According to DFT (r2SCAN), the (11-21) facet of Cu1 Dy1 In1 (space group P-62m) has a surface energy of 1.21 J m-2.

According to DFT (r2SCAN), Co2 Pt1 (space group Cmcm) has a modulus of rigidity of 87 GPa and a Young's modulus of 232 GPa.

At the r2SCAN+rVV10 level, the (10-1) surface of Cs6SBr (space group C2/m) (remark: perhaps lowered by a distortion) shows a surface energy of 0.13 J m-2.

At the hybrid DFT (HSE06) level, Co1 S2 Zn1 (space group Pmc21) shows a calculated band gap of 3.24 eV.

At the DFT (r2SCAN) level, TiNb2C3 (space group P-3m1) (spin-orbit: if heavy) shows an ω_log of 31.8 meV, a clean-limit London penetration depth (r2SCAN, with any spin-orbit correction) of 42 nm, a clean-limit coherence length (r2SCAN, with any SOC correction) of 59 nm, a r2SCAN pairing gap variation over the Fermi surface, with spin-orbit correction if any of 31 % and a λep⟨(ħω)²⟩ in r²SCAN, including any correction for spin–orbit coupling of 1364 meV².

At the DFT (r2SCAN) level, B2 Hf1 Lu1 Os1 (space group P4/mbm) shows a formation energy per atom of -0.70 eV atom⁻¹.

At the r2SCAN+rVV10 level, the (0001) facet of In1 O3 Y1 (space group R-3) shows a surface energy of 1.54 J m-2.

At the DFT (r2SCAN) level, the (001) surface of Ba3Al6Si2O16 (space group C2) shows a surface energy of 1.05 J m-2.